Computed values

crystal	case	functional	remark	result
α-cristobalite SiO2(101) with 2.4 OSiMe3 and 2.4 OH per nm²	Cl atom (bonded to Si of the surface) of reacted BCl3 (split into CH3BCl2 (with CH3 from the slab, with no bond to the surface) and Cl (on Si)), coverage 0.61 per nm²	r2SCAN ΔSCF on r2SCAN+rVV10 geometries	not checked against measurements; one of several forms of this termination; other products may be lower	Cl 2p3/2 core-level shift with respect to B-bound Cl in gaseous BCl₃ -2.43 eV; Cl 2p3/2 binding-energy shift excluding final-state relaxation, relative to Cl bound to B in gaseous BCl₃ -1.41 eV; Cl 2p3/2 BE shift due to final-state effects, referenced to Cl bound to B in BCl₃ vapor -1.02 eV
Ru(0001), with a quarter layer of O in hcp hollows (2×2)	Cl atom (in Cl2Si; bonded to Si) of reacted SiHCl3 (split into Cl2Si (on O and Ru), H (on Ru) and Cl (on Ru)), coverage 0.99 per nm²	RPBE ΔSCF on r2SCAN+rVV10 geometries	not checked against measurements; other products may be lower	Cl 2p3/2 core-level shift (CLS) from Cl bound to Si in gas-phase SiHCl₃ after conversion to the vacuum scale by adding the adsorbate-free surface's work function -2.69 eV
pristine am-InGaZnO₄ surface	Cl atom (bonded to Hf) of intact adsorbed HfCl4, adsorbed at an areal density of 0.86/nm²	r2SCAN ΔSCF on r2SCAN+rVV10 geometries	not checked against measurements; one small patch, and a learned potential made the glass	Cl 2p3/2 core-level shift with respect to Hf-bound Cl in gaseous HfCl₄ -1.87 eV; Cl 2p3/2 binding-energy shift excluding final-state relaxation, relative to Cl bound to Hf in gaseous HfCl₄ -0.76 eV; Cl 2p3/2 BE shift due to final-state effects, referenced to Cl bound to Hf in HfCl₄ vapor -1.11 eV
amorphous HfO2 with 6.7 OH per nm²	Cl atom (bonded to Mo; accepting an H bond from O) of intact adsorbed MoOCl4, coverage 0.84 per nm²	HSE06 ΔSCF on r2SCAN+rVV10 geometries	not checked against measurements; one small patch, and a learned potential made the glass; at best metastable, as a reacted form is lower; a bond of the surface opens	Cl 2p3/2 core-level shift with respect to Mo-bound Cl in gaseous MoOCl₄ -3.11 eV
amorphous Al2O3 with 7.2 F per nm²	Cl atom (bonded to Al, and to Al of the surface) of intact adsorbed AlCl3, coverage 0.90 per nm²	r2SCAN ΔSCF on r2SCAN+rVV10 geometries	not checked against measurements; one small patch, and a learned potential made the glass; the surface is metastable, as it has a lower form; a bond of the surface opens	Cl 2p3/2 core-level shift with respect to Al-bound Cl in gaseous AlCl₃ -0.28 eV; Cl 2p3/2 binding-energy shift excluding final-state relaxation, relative to Cl bound to Al in gaseous AlCl₃ 0.70 eV; Cl 2p3/2 BE shift due to final-state effects, referenced to Cl bound to Al in AlCl₃ vapor -0.98 eV
Mo(110), with half a layer of O in threefold hollows (2×1)	Cl atom (bonded to 3 Mo of the surface) of reacted SiH2Cl2 (split into ClH2Si (on O) and Cl (on Mo)), coverage 0.89 per nm²	PBEsol ΔSCF on r2SCAN+rVV10 geometries	not checked against measurements; other products may be lower	Cl 2p3/2 core-level shift (CLS) from Cl bound to Si in gas-phase SiH₂Cl₂ after conversion to the vacuum scale by adding the adsorbate-free surface's work function -2.13 eV